Calculated properties

Task: estimate the HSE06 hybrid DFT result for the wolframite-type FeMoO₄(001) surface (thickness t = 7.3 Å).
Answer: max. atomic spin moment m_s 4.042 μ_B

Q: What does mBEEF give for FeLiMgO₃ (C2)?
A: The max. atomic spin moment m_s is 4.057 μ_B.

Q: What does HSE06 hybrid DFT give for MnO₆Pd₂ (P-31m)?
A: The max. atomic spin moment m_s is 2.831 μ_B.

Task: estimate the LDA+U result for the AsGdOZn(100) surface (P4/nmm) (thickness t = 7.9 Å).
Answer: max. atomic spin moment m_s 6.866 μ_B